DFT results

CeLa3Na4S8 in R-3m, 600 K | r2SCAN+rVV10 | lattice thermal conductivity along the a axis 2.0 W/m-K | lattice thermal conductivity along the b axis 2.0 W/m-K | lattice thermal conductivity along [001] 1.1 W/m-K
InScLa2O6 in P2_1/c, 600 K | r²SCAN | phonon thermal conductivity (κ_ph) 2.2 W/m-K | monoisotopic lattice thermal conductivity 2.2 W/m-K | lattice thermal conductivity κ_L for 100 nm grains 1.8 W/m-K | lattice thermal diffusivity α_L 0.77 mm²/s | heat capacity at constant volume (C_v) 2.87 MJ/(m³ K) | specific-heat-weighted anharmonic phonon linewidth in percent of frequency 6.2
GaInS3 in Cmc2_1, 600 K | r2SCAN+rVV10 | lattice thermal conductivity along the a axis 3.9 W/m-K | lattice thermal conductivity along the b axis 0.76 W/m-K | lattice thermal conductivity along [001] 3.4 W/m-K
SrCuSb in P63/mmc, at 600 K | r2SCAN+rVV10 | lattice thermal conductivity along the a axis 2.8 W/m-K | lattice thermal conductivity along the b axis 2.8 W/m-K | lattice thermal conductivity along [001] 1.6 W/m-K
K2Hf2O5 in Pnna, at 300 K | r²SCAN | lattice thermal conductivity along the a axis 1.9 W/m-K | lattice thermal conductivity along the b axis 1.9 W/m-K | lattice thermal conductivity along [001] 1.6 W/m-K
Be3ZnTe4 in P-43m, 600 K | r²SCAN | phonon thermal conductivity (κ_ph) 11 W/m-K | monoisotopic lattice thermal conductivity 11 W/m-K | lattice thermal conductivity κ_L for 100 nm grains 6.0 W/m-K | lattice thermal diffusivity α_L 6.5 mm²/s | heat capacity at constant volume (C_v) 1.66 MJ/(m³ K) | specific-heat-weighted anharmonic phonon linewidth in percent of frequency 1.4
Cu2Sr3O5 in Immm, 300 K | r²SCAN | phonon thermal conductivity (κ_ph) 7.3 W/m-K | monoisotopic lattice thermal conductivity 7.4 W/m-K | lattice thermal conductivity κ_L for 100 nm grains 4.9 W/m-K | lattice thermal diffusivity α_L 2.9 mm²/s | heat capacity at constant volume (C_v) 2.55 MJ/(m³ K) | specific-heat-weighted anharmonic phonon linewidth in percent of frequency 2.3
BiLuO2 in R-3m, 300 K | r²SCAN (remark: metallic, and in good metals electrons carry most of the heat; the lattice part leaves out scattering by electrons, so may be too high) | phonon thermal conductivity (κ_ph) 7.2 W/m-K | monoisotopic lattice thermal conductivity 7.2 W/m-K | lattice thermal conductivity κ_L for 100 nm grains 5.6 W/m-K | lattice thermal diffusivity α_L 3.5 mm²/s | heat capacity at constant volume (C_v) 2.06 MJ/(m³ K) | specific-heat-weighted anharmonic phonon linewidth in percent of frequency 2.3